At the DFT-r2SCAN level, the (130) face of Ac<sub>3</sub>BC<sub>2</sub>N (Cmcm, #63) shows an electron work function of 2.45 eV. At the DFT-r2SCAN level, Al2Te3 (Cc) shows a K<sub>0</sub> of 26 GPa.